DFT results

Q: What does rev-vdW-DF2 give for SiHI₂ on Si-terminated TaSi₂(101̄2) with 6.5 I atoms per nm² preadsorbed (simulation cell of 1.53 nm² in the surface plane) (remark: the surface itself rearranges; the layer rearranges into a higher form than its reference, and a lower one may exist; the search may have missed a lower arrangement of the layer)?
A: The shortest Si_ads–Si_surf distance is 2.48 Å, the longest I–Si bond in the adsorbed species is 2.52 Å and the silicon–hydrogen bond length in the adsorbate is 1.50 Å.